With DD-RSH-CAM, we obtain for InGa3Al4N8 [P3m1] a computed smallest direct gap of 3.066 eV.
Calculations on ordered Al$_{0.5}$In$_{0.5}$B$_{4}$P$_{3}$Sb$_{2}$ [No. 6] (+2% uniaxial deformation along [010]) with M06-SX yield a computed smallest direct gap of 0.927 eV.
Calculations on Pb$_{3}$P$_{2}$O$_{8}$ [No. 12] with HSEsol yield a computed smallest direct gap of 4.717 eV.
In experiments on CuInTe2 (I-42d), the band gap is 1.01 eV (chalcopyrite). With PBEsol0, we obtain for chalcopyrite CuInTe$_{2}$ a computed smallest direct gap of 1.449 eV.
With HSE06+D3, we obtain for C2N2S3 [Pnma] (at 2 GPa) a computed smallest direct gap of 3.811 eV.
In experiments on unstrained NbS3 (type II, P21/m), the band gap is 0.38 eV (Peierls gap 2Δ of the charge-density-wave state). With rev-vdW-DF2, we obtain for NbS$_{3}$-I ([100]–[010] shear strain: +1.5%) a computed smallest direct gap of 0.527 eV.
As measured, BaTiO3 (tetragonal, P4mm) has a smallest direct gap of 3.05 eV (single crystal, 298 K, from k^2 extrapolation, optical absorption edge). Calculations on orthorhombic BaTiO$_{3}$ with DD-r2SCANH yield a computed smallest direct gap of 4.327 eV.
Calculations on ZrGeO$_{4}$ [No. 115] with r2SCAN meta-GGA yield a computed smallest direct gap of 1.684 eV.